DFT results

## Zn4Fe5 (I4/mmm)
r²SCAN results
theoretical density: 7.97 g cm⁻³
E_compound − E_competing phases: 33 meV atom⁻¹
atomisation energy per atom: 3.22 eV/atom
density of states at the Fermi level: 0.56 per eV per atom

## RhFeLaSi2 (P4/nmm)
r²SCAN results
theoretical density: 6.77 g cm⁻³
E_compound − E_competing phases: 17 meV atom⁻¹
atomisation energy per atom: 5.49 eV/atom
density of states at the Fermi level: 0.39 per eV per atom